{"formula": "rhombohedral LaAlO3", "sg": "R-3c", "case": "P on La's site", "xc": "r²SCAN with HSE06 band edges", "remark": "a further charge may be stable", "q_max (stable charge states) [e]": 2, "minimum stable charge q_min [e]": 0.00}